Simulation summary

Crystal & Symmetry & System & Theory & Surface energy γ [J m⁻²] \\
\hline
V$_{2}$Rh$_{3}$ & Immm & (001) surface, 20.6 Å thick & PET-MAD-S 1.6 (machine-learned potential) & 2.18 \\